Calculations on the reaction Ni(iPr-amd)* + H* → Ni* + HiPr-amd* on Ni/Si-terminated NiSi(010) (axes b < a < c) (HiPr-amd: N,N'-diisopropylacetamidine, iPr-amd: N,N'-diisopropylacetamidinate) with rev-vdW-DF2 yield a nickel-nitrogen distance in the activated complex (bond being broken) of 3.40 angstrom, a TS N···H distance (bond formation) of 1.40 angstrom, a ν_imag of the transition state (magnitude, slab frozen) of 963 cm⁻¹, a q_ads(TS), net Bader charge of -0.84 e and a zero-point energy correction to the forward activation energy of -0.05 eV.